DFT results

Ti6Ru7Al16 (Fm-3m), neutral titanium monovacancy (V_Ti), 29 atoms per supercell, pure elements as reference by DFT (r2SCAN) -> formation energy 1.67 eV
Ge2TeS2 (Cc) by HISS+SOC -> theoretical widest gap near the Fermi level 2.429 eV, theoretical gap between filled and empty levels 2.429 eV
SrAu4As2 (P4_2/mnm), neutral arsenic monovacancy (V_As), supercell size: 28 atoms by DFT (r2SCAN) -> mean outward shift of the defect site's first shell of neighbours -0.145 Å, largest shift of a host atom 0.390 Å
Sr2Au3Ga6 (P-62m), (10-10) surface, 20.3 Å film by AM05 (remark: doubtful: it includes the strain energy of another functional's geometry) -> surface energy 0.92 J/m²
Mg2CdTeO6 (R3), neutral tellurium monovacancy (V_Te), supercell size: 40 atoms by PBEsol+D3(BJ) -> net spin moment of the cell 6.002 μB, largest spin moment on one atom 0.670 μB
ordered Hf0.8Ti0.2S2 (P-3m1), substitutional niobium impurity at the titanium site (Nb_Ti), 1/4 substitution by rVV10 (remark: doubtful) -> substitution energy 0.93 eV
MnSnSb2O8 (Cmmm) by DFT (LDA) (remark: not the ground state) -> density of states within about 0.4 eV of the Fermi level 0.171 states/eV per atom, spin polarisation near the Fermi level 78.03 %, largest spin moment on one atom 4.492 μB
TaMoS2Se2 (P2/m), ultrathin sheet, 1-layer-thick film by rVV10 -> cleavage energy 0.47 J/m²
Mg2Al2Se5 (P-3m1), Zn substituting for Al, 1 in 8 by PBEsol+D3 (remark: doubtful: the moment doesn't fit the electron count, so bands are partly filled on this k-mesh) -> net spin moment of the cell 0.557 μB, largest spin moment on one atom 0.066 μB
TaW2MoP4 (11-20) surface (P-6m2), film 4.8 angstroms in thickness by optB88-vdW (remark: doubtful: it includes the strain energy of another functional's geometry) -> surface energy 2.34 J/m²
Pt12Pd3Ga (P4/mmm), neutral Pd-on-Pt antisite (site 4 of 5), 32-atom cell, from the pure elements by MS1 (remark: doubtful: it includes the strain energy of another functional's geometry) -> formation energy -0.05 eV
V5Al (100) surface (Cmmm), film 6.4 angstroms in thickness by BEEF-vdW -> work function 5.05 eV